{"formula": "HfPdNi2Si4", "sg": "Pm", "xc": "r²SCAN", "remark": "doubtful: it relaxed to a cell whose proportions differ from the given one's by over 8%", "enthalpy of formation [eV per atom]": -0.44}
{"formula": "Sn₂PbBaO₆", "sg": "Pmm2, No. 25", "xc": "TPSS", "remark": "doubtful: it includes the strain energy of another functional's geometry", "enthalpy of formation [eV per atom]": -1.87}
{"formula": "Mg8Pt4Pd2ZnCu", "sg": "P2/m", "xc": "LDA", "remark": "doubtful: it includes the strain energy of another functional's geometry", "enthalpy of formation [eV per atom]": -0.66}
{"formula": "GaNi₂W", "sg": "P4/mmm, No. 123", "xc": "r²SCAN", "enthalpy of formation [eV per atom]": -0.14}
{"formula": "Cu2HgSiS4", "sg": "Pmn21", "xc": "SOGGA", "enthalpy of formation [eV per atom]": -0.43}
{"formula": "ReMoTiTe₆", "sg": "P3m1, No. 156", "xc": "rVV10", "enthalpy of formation [eV per atom]": -0.15}
{"formula": "In₂AuNi₂", "sg": "P3m1, No. 156", "xc": "r²SCAN", "enthalpy of formation [eV per atom]": -0.17}
{"formula": "Ba₅As₂OSe", "sg": "P4/mmm, No. 123", "xc": "LDA", "remark": "doubtful: it includes the strain energy of another functional's geometry", "enthalpy of formation [eV per atom]": -1.79}